Calculated properties

DFT-PBE run on NaH2F3 (Cmcm) finished: elastic shear modulus = 6.8 GPa, Young's modulus E = 18 GPa